DFT results

According to optB88-vdW//r²SCAN+rVV10, the reaction O-[C3H9Si]* + Ir(acac)3 → O-Ir(acac)2* + [C3H9Si]acac (Ir(acac)3 = tris(acetylacetonato)iridium) at a full inhibitor layer of (dimethylamino)trimethylsilane (bound by SiMe3(NMe2) + H* → SiC3H9* + C2H7N; 2.8 per nm²) on non-crystalline SiO2 with 4.1 surface OH groups per square nanometer (1.45 nm² supercell) (remark: not checked against measurements; crowded by its periodic images; from a constrained structure, not a true saddle; one patch of a glass that a learned potential made; the slab has a lower form) has a ΔE‡ (from the adsorbed state) of 4.98 eV.
According to HSE06-D3(BJ)//r²SCAN+rVV10 with a CCSD(T) cluster correction, the etch step (*O)(*Si)(*SiH)SiH + HCl(g) → (*Si)(*SiH)SiHCl + *OH (HCl breaking the Si-O back bond; O inserted in one of its back bonds) on silicon (100) surface in the 2×1 reconstruction with one hydrogen atom at each end of every dimer (1.18 nm² surface cell) (remark: r2SCAN+rVV10 missed its lab check on barriers) has an intrinsic activation barrier (referenced to the adsorbed reactants) of 1.19 eV, a transition-state energy minus the sum of the isolated reactant energies of 0.89 eV, a back-reaction barrier of 0.25 eV and an overall forward barrier (maximum energy rise between any two states in reaction order) of 1.19 eV.